First-principles data

transition-state theory on rev-vdW-DF2//r2SCAN+rVV10 (no better than guessing on published processes) predicts that the initial uptake of tricarbonyl(trimethylenemethane)ruthenium after the inhibitor aniline (100 Pa; a full layer wherever it stays) on clean TiN(100) vs. a-SiO2 with 4.1 OH/nm² (precursor gas at 10 Pa) (remark: this method missed its lab check on sticking probabilities; first steps on ideal surfaces, not a film's selectivity; one patch of a glass that a learned potential made; the limits are for a further step that takes 1 s or no time; the reference surface relaxed to a lower form; the slab has a lower form; this approach missed its lab check on selectivity; uptake on TiN(100) is rough) has a lower limit of the base-10 logarithm of the rate of uptake on TiN(100) relative to that on SiO2 at 250 °C of -43.4, a lower limit of the base-10 logarithm of the rate of uptake on TiN(100) relative to that on SiO2 at 350 °C of -36.6, an upper limit of the base-10 logarithm of the uptake rate on TiN(100) relative to SiO2 at 250 °C of -41.1 and an upper limit of the base-10 logarithm of the uptake rate on TiN(100) relative to SiO2 at 350 °C of -32.6.